## monoclinic Al1 In1 N4 Sc2 (Cm), neutral Sc vacancy (site 2 of 2), 32-atom cell, from the pure elements
r²SCAN+rVV10 results
remark: doubtful: it includes the strain energy of another functional's geometry
energy of formation: 10.00 eV

## monoclinic Ge1 Hf1 O8 Zr2 (Pm), neutral Li interstitial defect, 24-atom cell, from the pure elements
DFT (PBEsol) results
energy of formation: -0.47 eV